With GGA-PBEsol, we obtain for the cubic MgRuCoSi(110) surface (space group F-43m, #216) (d_slab = 6.2 Å) a calculated band gap of 0.00 eV.
Calculations on tetragonal AgGa2AsTe2 (space group I-4m2, #119) with PET-OMAD-S+D3(BJ) (machine-learned potential) yield a volume of 26.5 Å³ per atom.
Calculations on the orthorhombic Li2SrAsH(100) surface (space group Cmcm, #63) (d_slab = 4.2 Å) with SCAN yield a calculated smallest direct gap of 1.788 eV.
Calculations on a (110) film of Zr2FeIn (about 9 Å thick (on the ordered crystal's own axes), with Al for the outermost In) with GGA-PBEsol yield a calculated band gap of 0.00 eV.